DFT results

crystal & space group & functional & result \\
\hline
potassium yttrium thorium telluride (K$_{3}$Y$_{3}$ThTe$_{8}$) & #166 & r2SCAN+rVV10 & avg. Bader charge (K) 0.80 e; avg. Bader charge (Y) 1.88 e; avg. Bader charge (Th) 2.07 e; avg. Bader charge (Te) -1.26 e \\
NpI2Cl3 & Imm2 & r2SCAN+rVV10 shifted to the HSE06 gap & static refractive index n(0) 2.42; ε$_{∞}$ 5.86; RI at 589 nm 2.44; double refraction at long wavelengths 0.992; Δn at 589 nm 1.254; threshold energy for direct absorption of 1 per micrometer 0.73 eV \\
manganese protactinium chloride (MnPaCl$_{6}$) & #162 & r2SCAN+U+rVV10 shifted to the HSE06 gap & calculated offset of the absorption onset above the band gap 0.11 eV; threshold energy for direct absorption of 10 per micrometer 5.58 eV; direct absorption coefficient at 589 nm 0.00 per μm; photovoltaic efficiency limit of a 0.5 μm film from direct optical transitions 7.8 % \\
lanthanum ruthenium carbide (LaRu$_{2}$C$_{2}$) & #70 & r²SCAN & principal EFG component V$_{zz}$ at the La site 4.11 ×10²¹ V/m²; EFG asymmetry (La) 0.28; magnitude of C$_{Q}$(La) 20.5 MHz; frequency of the uppermost La NQR line 4.35 MHz; principal EFG component V$_{zz}$ at the Ru site -4.63 ×10²¹ V/m²; EFG asymmetry (Ru) 0.70 \\